Sr2RuInO6 (Fm-3m)
functional: SCAN+rVV10
remark: not the ground state
magnetization M: 0.30 μ_B/atom